Computed values

Formula, Symmetry, Functional, Splitting of the top two valence bands [eV]
cubic Th3As4, I-43d, r2SCAN+rVV10, 0.00
tetragonal HoNaRb2F6, I4/m, r2SCAN, 0.00